First-principles data

At the PBEsol level, hexagonal La (lanthanum) [P63/m, no. 176] shows a DOS near E_F (about ±0.4 eV) of 1.742 states/eV per atom.
At the vdW-DF3-opt2 level, monoclinic NbO2 (niobium dioxide) [C2/m, no. 12] shows a DOS near E_F (about ±0.4 eV) of 0.314 states/eV per atom and a total-energy difference E − E_I41/a of 53.49 meV per atom.
According to mBEEF, triclinic AgAu5In4Sb4 [P-1, no. 2] ((100)-plane biaxial strain: +1.5%) has a DOS near E_F (about ±0.4 eV) of 0.379 states/eV per atom.
At the r²SCAN level, tetragonal PdNi12Ag3 [P4/mmm, no. 123] shows a DOS near E_F (about ±0.4 eV) of 1.137 states/eV per atom, a spin polarization near the Fermi level of -72.84 % and a maximum site-projected spin moment of 0.803 Bohr magnetons.
At the r²SCAN level, orthorhombic SrMnIrAs2 [F222, no. 22] shows a DOS near E_F (about ±0.4 eV) of 0.395 states/eV per atom and a maximum site-projected spin moment of 3.209 Bohr magnetons.
At the PBEsol level, orthorhombic TaNbZr2Ti4As4 [Amm2, no. 38] shows a DOS near E_F (about ±0.4 eV) of 0.670 states/eV per atom.
According to r²SCAN, monoclinic Ni8SbP2 [C2/m, no. 12] has a DOS near E_F (about ±0.4 eV) of 0.517 states/eV per atom.
According to MS1, orthorhombic Ti6CrNi5 [Cmmm, no. 65] has a DOS near E_F (about ±0.4 eV) of 1.126 states/eV per atom.